- GaBP2 (P-4m2), +1% biaxial strain in the (001) plane: PBEsol on HSE06 bands with spin–orbit coupling isotropically averaged hole mobility (T = 300 K) 623.9 cm²/(V s), 300 K average hole mobility in the plane of the applied strain 583.1 cm²/(V s)